DFT (PBEsol) predicts that the band of the antisymmetric C-H stretch of CH3 bonded to N (the higher in wavenumber of 2 such; 6 modes per cell) at the reacting site after the step O-H* + SiMe2(NMe2)2 → O-SiMe(NMe2)2* + CH4 on low-cristobalite SiO₂(101) (single-silanol coverage: 4.9 nm⁻²) (in-plane cell area of 1.6 nm²) (remark: not checked against measurements; the product may have lower forms; rough, from few k-points) has an IR intensity per cell summed over both in-plane directions of 90 km/mol.
ωB97M-V without VV10//ωB97X-D3(BJ) gives gaseous RuEt (name: ethylruthenium) (remark: not checked against measurements; a species has a lower, rearranged form) a mean static electronic polarizability ⟨α⟩ of 11.5 Å³.